clean TiN(100) surface, reaction [C6H6N]* + WCl5 → Cl* + [C6H6N]WCl4 at a full inhibitor layer of aniline (bound by aniline → C6H6N* + ½ H2; 4.5 per nm²), lateral cell area 1.78 nm², under 10 Pa of gas by transition-state theory on rev-vdW-DF2//r2SCAN+rVV10 (remark: not checked against measurements; an inhibitor lifts off the surface, over an unknown barrier; from a constrained structure, not a true saddle; with estimated vibrations) → log10 of the reaction probability per collision (400 °C) 0.0
bare Ru(0001) surface, reaction [C4H10O3P]H* + MoCl5 → [C4H10O3P]MoCl4* + HCl at a full inhibitor layer of butylphosphonic acid (bound by BuPO3H2 → PC4H10O3* + ½ H2; 5.7 per nm²), lateral cell area 1.57 nm², under 10 Pa of gas by transition-state theory on optB88-vdW//r2SCAN+rVV10 (remark: not checked against measurements; each molecule is taken to wait as the bound ion; from a constrained structure, not a true saddle; the reference layer relaxed to a lower form; with estimated vibrations) → log10 of the reaction probability per collision (400 °C) -25.6
bare W(110) surface, reaction [CH3O3S]* + MoCl5 → Cl* + [CH3O3S]MoCl4* at a full inhibitor layer of methanesulfonic acid (bound by MeSO3H → CH3SO3* + ½ H2; 6.1 per nm²), lateral cell area 1.48 nm², under 10 Pa of gas by transition-state theory on rev-vdW-DF2//r2SCAN+rVV10 (remark: not checked against measurements; each molecule is taken to wait as the bound ion; from a constrained structure, not a true saddle; with estimated vibrations) → log10 of the reaction probability per collision (400 °C) -28.7
bare Mo(110) surface, reaction MoCl5 → MoCl4* + Cl* at a full inhibitor layer of bis(dimethylamino)dimethylsilane (bound by SiMe2(NMe2)2 → SiC6H17N2* + ½ H2; 2.0 per nm²), lateral cell area 1.54 nm², under 10 Pa of gas by transition-state theory on optB88-vdW//r2SCAN+rVV10 (remark: not checked against measurements; from a constrained structure, not a true saddle; the inhibitors move aside, over an unknown barrier; with estimated vibrations) → log10 of the reaction probability per collision (400 °C) 0.0